{"formula": "aluminium antimonate (AlSbO4)", "sg": "I4_1md", "case": "temperature: 300, mass of: Sb, mass: 92.9", "xc": "Boltzmann equation in PET-MAD, on a structure that the potential relaxed and DFT didn't, with Sb's mass set to 92.9", "share of the lattice thermal conductivity that is tunnelling between modes at 300 K by the Boltzmann equation in a learned potential, with one element's mass changed [%]": 1.97, "share of the heat-carrying phonons' scattering that is by four-phonon collisions at 300 K by the Boltzmann equation in a learned potential, with one element's mass changed [%]": 2.3, "free path beyond which half of the heat is carried at 300 K by the Boltzmann equation in a learned potential, with one element's mass changed [nm]": 58.9, "lattice thermal conductivity along a at 300 K by the Boltzmann equation in a learned potential, with one element's mass changed [W/(m K)]": 26.05, "lattice thermal conductivity along b at 300 K by the Boltzmann equation in a learned potential, with one element's mass changed [W/(m K)]": 26.05, "lattice thermal conductivity along c at 300 K by the Boltzmann equation in a learned potential, with one element's mass changed [W/(m K)]": 33.19}
{"formula": "WTe3O12", "sg": "R-3", "case": "temperature: 300, mass of: W, mass: 127.6", "xc": "Boltzmann equation in PET-MAD, on a structure that the potential relaxed and DFT didn't, with W's mass set to 127.6", "share of the lattice thermal conductivity that is tunnelling between modes at 300 K by the Boltzmann equation in a learned potential, with one element's mass changed [%]": 3.00, "share of the heat-carrying phonons' scattering that is by four-phonon collisions at 300 K by the Boltzmann equation in a learned potential, with one element's mass changed [%]": 3.0, "free path beyond which half of the heat is carried at 300 K by the Boltzmann equation in a learned potential, with one element's mass changed [nm]": 63.5, "lattice thermal conductivity along a at 300 K by the Boltzmann equation in a learned potential, with one element's mass changed [W/(m K)]": 28.84, "lattice thermal conductivity along b at 300 K by the Boltzmann equation in a learned potential, with one element's mass changed [W/(m K)]": 28.84, "lattice thermal conductivity along c at 300 K by the Boltzmann equation in a learned potential, with one element's mass changed [W/(m K)]": 38.26}
{"formula": "CaLu2O4", "sg": "Fd-3m", "case": "temperature: 300, mass of: Ca, mass: 112.0", "xc": "Boltzmann equation in PET-MAD, on a structure that the potential relaxed and DFT didn't, with Ca's mass set to 112", "share of the lattice thermal conductivity that is tunnelling between modes at 300 K by the Boltzmann equation in a learned potential, with one element's mass changed [%]": 4.19, "share of the heat-carrying phonons' scattering that is by four-phonon collisions at 300 K by the Boltzmann equation in a learned potential, with one element's mass changed [%]": 3.4, "free path beyond which half of the heat is carried at 300 K by the Boltzmann equation in a learned potential, with one element's mass changed [nm]": 110.2, "lattice thermal conductivity along a at 300 K by the Boltzmann equation in a learned potential, with one element's mass changed [W/(m K)]": 12.31, "lattice thermal conductivity along b at 300 K by the Boltzmann equation in a learned potential, with one element's mass changed [W/(m K)]": 12.31, "lattice thermal conductivity along c at 300 K by the Boltzmann equation in a learned potential, with one element's mass changed [W/(m K)]": 12.31}
{"formula": "Ba2CaSc2S6", "sg": "C2/c", "case": "temperature: 300, mass of: Ca, mass: 173.0", "xc": "Boltzmann equation in PET-MAD, on a structure that the potential relaxed and DFT didn't, with Ca's mass set to 173", "share of the lattice thermal conductivity that is tunnelling between modes at 300 K by the Boltzmann equation in a learned potential, with one element's mass changed [%]": 41.11, "share of the heat-carrying phonons' scattering that is by four-phonon collisions at 300 K by the Boltzmann equation in a learned potential, with one element's mass changed [%]": 9.4, "free path beyond which half of the heat is carried at 300 K by the Boltzmann equation in a learned potential, with one element's mass changed [nm]": 2.2, "lattice thermal conductivity along a at 300 K by the Boltzmann equation in a learned potential, with one element's mass changed [W/(m K)]": 1.17, "lattice thermal conductivity along b at 300 K by the Boltzmann equation in a learned potential, with one element's mass changed [W/(m K)]": 0.54, "lattice thermal conductivity along c at 300 K by the Boltzmann equation in a learned potential, with one element's mass changed [W/(m K)]": 0.96}
{"formula": "KAgAl2O4", "sg": "P-3m1", "case": "temperature: 300, mass of: K, mass: 23.0", "xc": "Boltzmann equation in PET-MAD, on a structure that the potential relaxed and DFT didn't, with K's mass set to 23", "share of the lattice thermal conductivity that is tunnelling between modes at 300 K by the Boltzmann equation in a learned potential, with one element's mass changed [%]": 1.47, "share of the heat-carrying phonons' scattering that is by four-phonon collisions at 300 K by the Boltzmann equation in a learned potential, with one element's mass changed [%]": 5.8, "free path beyond which half of the heat is carried at 300 K by the Boltzmann equation in a learned potential, with one element's mass changed [nm]": 26.1, "lattice thermal conductivity along a at 300 K by the Boltzmann equation in a learned potential, with one element's mass changed [W/(m K)]": 28.81, "lattice thermal conductivity along b at 300 K by the Boltzmann equation in a learned potential, with one element's mass changed [W/(m K)]": 28.81, "lattice thermal conductivity along c at 300 K by the Boltzmann equation in a learned potential, with one element's mass changed [W/(m K)]": 10.55}
{"formula": "HfGe2O6", "sg": "P4_2/mnm", "case": "temperature: 300, grain: 20, mass of: Hf, mass: 72.6", "xc": "Boltzmann equation in PET-MAD, on a structure that the potential relaxed and DFT didn't, with Hf's mass set to 72.6", "share of the lattice thermal conductivity that is tunnelling between modes at 300 K by the Boltzmann equation in a learned potential, with one element's mass changed [%]": 4.98, "share of the heat-carrying phonons' scattering that is by four-phonon collisions at 300 K by the Boltzmann equation in a learned potential, with one element's mass changed [%]": 3.0, "free path beyond which half of the heat is carried at 300 K by the Boltzmann equation in a learned potential, with one element's mass changed [nm]": 28.5, "lattice thermal conductivity along a at 300 K by the Boltzmann equation in a learned potential, with one element's mass changed [W/(m K)]": 14.28, "lattice thermal conductivity along b at 300 K by the Boltzmann equation in a learned potential, with one element's mass changed [W/(m K)]": 14.28, "lattice thermal conductivity along c at 300 K by the Boltzmann equation in a learned potential, with one element's mass changed [W/(m K)]": 19.84}
{"formula": "HgNiO2", "sg": "R-3m", "case": "temperature: 300, mass of: Hg, mass: 63.5", "xc": "Boltzmann equation in PET-OMat, on a structure that the potential relaxed and DFT didn't, with Hg's mass set to 63.5", "share of the lattice thermal conductivity that is tunnelling between modes at 300 K by the Boltzmann equation in a learned potential, with one element's mass changed [%]": 0.89, "share of the heat-carrying phonons' scattering that is by four-phonon collisions at 300 K by the Boltzmann equation in a learned potential, with one element's mass changed [%]": 5.1, "free path beyond which half of the heat is carried at 300 K by the Boltzmann equation in a learned potential, with one element's mass changed [nm]": 47.2, "lattice thermal conductivity along a at 300 K by the Boltzmann equation in a learned potential, with one element's mass changed [W/(m K)]": 15.37, "lattice thermal conductivity along b at 300 K by the Boltzmann equation in a learned potential, with one element's mass changed [W/(m K)]": 15.37, "lattice thermal conductivity along c at 300 K by the Boltzmann equation in a learned potential, with one element's mass changed [W/(m K)]": 30.01}
{"formula": "manganese gallium oxide (MnGa2O4)", "sg": "Fd-3m", "case": "temperature: 300, grain: 50, mass of: Ga, mass: 114.8", "xc": "Boltzmann equation in PET-OMat, on a structure that the potential relaxed and DFT didn't, with Ga's mass set to 114.8", "share of the lattice thermal conductivity that is tunnelling between modes at 300 K by the Boltzmann equation in a learned potential, with one element's mass changed [%]": 5.19, "share of the heat-carrying phonons' scattering that is by four-phonon collisions at 300 K by the Boltzmann equation in a learned potential, with one element's mass changed [%]": 3.8, "free path beyond which half of the heat is carried at 300 K by the Boltzmann equation in a learned potential, with one element's mass changed [nm]": 100.5, "lattice thermal conductivity along a at 300 K by the Boltzmann equation in a learned potential, with one element's mass changed [W/(m K)]": 11.32, "lattice thermal conductivity along b at 300 K by the Boltzmann equation in a learned potential, with one element's mass changed [W/(m K)]": 11.32, "lattice thermal conductivity along c at 300 K by the Boltzmann equation in a learned potential, with one element's mass changed [W/(m K)]": 11.32}